| compound | symmetry | case | theory | share of the heat-carrying phonons' scattering that is by four-phonon collisions at 300 K by the Boltzmann equation in HSE06 [%] | free path beyond which half of the heat is carried at 300 K by the Boltzmann equation in HSE06 [nm] |
|---|---|---|---|---|---|
| MnBO$_{3}$ | C2/c, monoclinic | temperature: 300 | HSE06 | 6.6 | 24.2 |
| Ca$_{4}$MnO$_{5}$ | C2/m, monoclinic | temperature: 300 | HSE06 | 19.1 | 14.5 |
| BaW4O12 | Im-3m | temperature: 300 | HSE06 | 10.3 | 31.4 |
| spinel Ni$_{2}$GeO$_{4}$ | - | temperature: 300 | HSE06 | 3.0 | 188.6 |